Pb₂ZrTiO₆ (PZT 50/50) (#25) by SevenNet-l3i5 (machine-learned potential) -> heat of formation -2.35 eV per atom